Crystal; System; Method; Remark; Reacting C-H distance at the transition state [Å]; Reacting H-Ru distance at the transition state [Å]; Reacting C-Ru distance at the transition state [Å]
clean Ru(0001) surface; "reaction Ru(EtCp)(NC4H4) → C11H12NRu* + H* (by C-H scission; Ru(EtCp)(NC4H4) = (ethylcyclopentadienyl)(pyrrolyl)ruthenium) at a full inhibitor layer of butanethiol (bound by BuSH → C4H9S* + ½ H2; 5.7 per nm²), less one molecule per cell,, 1.57 nm² periodic slab model"; r2SCAN+rVV10; an unconfirmed saddle; 1.59; 1.68; 3.14